silicon dioxide [Ima2], shear strain of +3% between the [001] and [100] directions | PET-OMAD-S (machine-learned potential) | elastic strain energy: 0.982 meV atom⁻¹ | shear stress τ: 0.557 GPa
yttrium monoaluminate [R$\bar{3}$c], +1.5% uniaxial deformation along [0001] | PET-OMat-S (machine-learned potential) | elastic strain energy: 2.300 meV atom⁻¹ | uniaxial normal stress (compression negative): 4.655 GPa
Ga$_{6}$SbAs$_{5}$ [P3m1], +4.5% biaxial strain in (11$\bar{2}$0), no Poisson relaxation | SevenNet-l3i5 (machine-learned potential) | elastic strain energy: 35.14 meV atom⁻¹ | half-trace of the in-plane stress tensor (compression negative): 4.526 GPa
PtAgCu$_{4}$ [Pm], +1% biaxial strain in (001), no Poisson relaxation | MACE-MPA-0 (machine-learned potential) | elastic strain energy: 2.623 meV atom⁻¹ | half-trace of the in-plane stress tensor (compression negative): 2.982 GPa
rock-salt ZrN [Fm-3m], +1% uniaxial strain along [001] | PET-MAD-S 1.6 (machine-learned potential) | elastic strain energy: 1.585 meV atom⁻¹ | uniaxial normal stress (compression negative): 4.193 GPa
CoPd$_{3}$Ni$_{2}$ [Amm2], +3% biaxial strain in (001), no Poisson relaxation | DFT-PBEsol (remark: doubtful) | elastic strain energy: 29.82 meV atom⁻¹
ordered Si$_{0.5}$Ge$_{0.5}$ [Pmma], -2.4% biaxial strain parallel to (100) | MACE-MPA-0 (machine-learned potential) | elastic strain energy: 13.42 meV atom⁻¹ | half-trace of the in-plane stress tensor (compression negative): -4.239 GPa
GaAlNAs [P3m1], +1.6% biaxial strain parallel to (0001) | PET-MAD-S 1.6 (machine-learned potential) | elastic strain energy: 4.715 meV atom⁻¹ | half-trace of the in-plane stress tensor (compression negative): 2.881 GPa
LiNbO3-type zinc metagermanate [R3c], +2% biaxial strain parallel to (0001) | PBE+D3 | elastic strain energy: 10.20 meV atom⁻¹ | half-trace of the in-plane stress tensor (compression negative): 7.950 GPa
RuNi3Si8 [Cmmm], +1% biaxial strain in the (001) plane, other dimensions held | MACE-MPA-0 (machine-learned potential) | elastic strain energy: 2.868 meV atom⁻¹ | half-trace of the in-plane stress tensor (compression negative): 3.222 GPa
Sn$_{2}$GeSiO$_{8}$ [Cmm2], +2% biaxial strain parallel to (001) | MACE-MPA-0 (machine-learned potential) | elastic strain energy: 7.672 meV atom⁻¹ | half-trace of the in-plane stress tensor (compression negative): 5.482 GPa
CuAu-ordered Al$_{0.5}$Ga$_{0.5}$N [P$\bar{4}$m2], +2% biaxial strain in (001), no Poisson relaxation | DFT (LDA) | elastic strain energy: 11.75 meV atom⁻¹ | half-trace of the in-plane stress tensor (compression negative): 8.626 GPa
manganese aluminium boride MAB phase, -2.4% uniaxial deformation along [100] | CHGNet 0.3.0 (machine-learned potential) | elastic strain energy: 2.922 meV atom⁻¹ | uniaxial normal stress (compression negative): -3.727 GPa
Cd$_{3}$S$_{2}$Se [P3m1], +1.5% biaxial strain in (0001), no Poisson relaxation | PET-OMAD-S (machine-learned potential) | elastic strain energy: 4.542 meV atom⁻¹ | half-trace of the in-plane stress tensor (compression negative): 1.814 GPa
Ba$_{2}$SrTi$_{3}$O$_{9}$ [Pmm2], +0.5% uniaxial deformation along [100] | SevenNet-l3i5+D3(BJ) (machine-learned potential) | elastic strain energy: 0.207 meV atom⁻¹ | uniaxial normal stress (compression negative): 1.042 GPa
NbTi3O8 [C2/m], +1.2% biaxial strain in the (001) plane | PET-MAD-S 1.6 (machine-learned potential) | elastic strain energy: 2.520 meV atom⁻¹ | half-trace of the in-plane stress tensor (compression negative): 3.145 GPa